Simulation summary

10-cation-layer free-standing (110) slab of NaCl-type MgO (Fm-3m), pristine surface
functional: r2SCAN+rVV10
remark: not checked against measurements; the k-mesh can miss a band edge
ionisation potential averaged over the two faces: 4.86 eV
electron affinity averaged over both surfaces: 2.20 eV
calculated energy gap (counting any surface states): 2.66 eV

O vacancy with 2 added H near the a-SiO2/a-InGaZnO4 interface (model 2), a-SiO2 side of interface 2, d = 5.7 Å
functional: r2SCAN
remark: one site in one model; the passivant doesn't stay bonded at the defect; this method missed its lab check
O-H bond distance, charge state +4: 0.981 angstrom
harmonic O-H stretch frequency at charge +4: 3501 cm⁻¹
anharmonic ν(O-H), q = +4: 3288 cm⁻¹
harmonic ν̃(O–D) for defect charge +4: 2549 cm⁻¹
ν_anh(O-D), charge +4: 2436 cm⁻¹